Crystal  System  Functional  Remark  Result
amorphous InGaZnO₄  O atom (bonded to 1 Ga and 2 Zn; to 1 Ga and 3 Zn without the defect; 2.83 Å from the defect) at interstitial H (charge -1; as H on metal; nearest metals Ga at 1.6 Å, Zn at 1.8 Å, Zn at 2.9 Å, Ga at 3.1 Å and Zn at 3.5 Å)  LAK on r2SCAN geometries  such values missed their lab check; a learned potential made the glass; usually not the lowest form at this charge; includes a lasting rearrangement of the glass  C_Q(¹⁷O) 4.73 MHz
the reaction cyclo[C(CH3)CH2CH2CHCH]* → MeCpH* + H* on Ru(0001)  MeCpH: 1-methylcyclopentadiene  harmonic transition-state theory on rev-vdW-DF2  this method missed its lab check on barriers  log10 k_f(200 °C) in s⁻¹ 10.3; log10 k_f(300 °C) in s⁻¹ 10.8; log10 k_f(400 °C) in s⁻¹ 11.3; 300 °C reverse rate constant per site at unit coverages, log10(k/s⁻¹) 5.8
reaction of adsorbed Al(CH₃CH(CH₂)CH₃)2 with adsorbed TiBr₄ to form adsorbed Al(CH₃CH(CH₂)CH₃)2Br and TiBr₃ on the Al-terminated (110) surface of γ-TiAl  -  harmonic transition-state theory on rev-vdW-DF2  this method missed its lab check on barriers; the program warned about an electronic state; close to its periodic image, so may depend on the cell's size  300 °C reverse rate constant per site at unit coverages, log10(k/s⁻¹) 12.0
clean tungsten (110) surface  reaction C7H5O* + H2O → benzaldehyde + OH* at a full inhibitor layer of benzaldehyde (bound by benzaldehyde → C7H5O* + ½ H2; 2.0 per nm²), 1.48 nm² slab cell, gas phase at 10 Pa  transition-state theory on optB88-vdW//r2SCAN+rVV10  r2SCAN+rVV10 missed its lab check on layers' densities and losses; includes a rearrangement of the surface  activation energy for reaction out of the adsorbed state from the Arrhenius equation at 250 °C 0.26 eV; lg(k/s⁻¹) for the reaction starting from the adsorbed state, 250 °C 10.3
bare AlN(101̄0) surface  Si atom (bonded to 2 H and 2 Cl) of intact adsorbed SiH2Cl2, surface coverage 1.08 nm⁻²  r2SCAN ΔSCF on r2SCAN+rVV10 geometries  not checked against measurements; at best metastable, as a reacted form is lower  initial-state effect on the Si 2p3/2 XPS shift from Si bound to 2 H and 2 Cl in the free SiH₂Cl₂ molecule 1.23 eV
cyclo[CH₂CH₂CHCHCH]* → CpH* + H* on Si-terminated Mo₃Si(110)  -  r2SCAN+rVV10//rev-vdW-DF2  the same calculation in rev-vdW-DF2 missed its lab check  E_TS − E_IS, with the adsorbed reactant as initial state 0.81 eV
wurtzite AlN containing 4.17 at.% boron relative to total cations  (0001) epitaxial film, +3% biaxial strain, alloy modeled by one Al₄₆B₂N₄₈ SQS  r2SCAN  not checked against measurements  a-axis lattice parameter 3.179 Å; lattice parameter c 4.858 Å
amorphous In-Ga-Zn-O (In:Ga:Zn = 3:2:1)  Zn atom (neighbours O at 1.98, 2.06, 2.09 and 2.19 Å; H at 1.81 Å; nearest metal In at 3.15 Å; 1.81 Å from the defect) at interstitial H (charge -1; as H on metal; nearest metals Zn at 1.8 Å, In at 1.9 Å, Ga at 2.9 Å, Zn at 3.1 Å and In at 3.1 Å)  HSE06 on r2SCAN geometries  such values missed their lab check; a learned potential made the glass; usually not the lowest form at this charge; the sign means little, as η is near 1  ⁶⁷Zn quadrupole coupling constant (C_Q) 6.3 MHz; electric field gradient asymmetry parameter 0.99